| formula | system | theory | remark | result |
|---|---|---|---|---|
| slab model of the monoclinic Hf0.5Zr0.5O2 (110) surface (P21/c, free-standing, 8 cation layers) | strained -1.5% along both in-plane axes, Hf and Zr on alternating atomic planes, nothing adsorbed | r2SCAN+rVV10 | the same calculation in HSE06 missed its lab check; the k-mesh can miss a band edge | bulk-referenced ionization potential on the side with the higher vacuum level 6.27 eV; bulk-referenced IP of the surface with the lower vacuum energy 6.22 eV |
| freestanding ZrO2 membrane with (111) faces and 2 cation layers, derived from the cubic Fm-3m polymorph | clean slab with symmetry constraints | r2SCAN+rVV10 | not checked against measurements; keeps its phase only while its symmetry is held; the k-mesh can miss a band edge | two-surface average ionization energy (IE) 7.25 eV; average electron affinity (EA) of the top and bottom surfaces 2.78 eV; calculated band gap E_g (counting any surface states) 4.5 eV |
| free-standing (100) slab of polar orthorhombic (Pca21) HfO2 with 6 cation layers | top and bottom surfaces each losing 1 O per 25 Å² cell and gaining 2 F per O lost, polar direction c | one-shot HSE06 on r2SCAN+rVV10 orbitals and geometries | not checked against measurements; the k-mesh can miss a band edge | two-surface average ionization energy (IE) 9.08 eV; average electron affinity (EA) of the top and bottom surfaces 2.79 eV; calculated band gap E_g (counting any surface states) 6.3 eV |